## ZrF2 (space group R3m)
HSE06+D3 results
mean atomic volume: 14 Å^3/atom